Compound	Space group	Case	Method	ΔE_f [eV]
Sc3TeS	P21/m	neutral S vacancy, S-rich	r²SCAN	4.95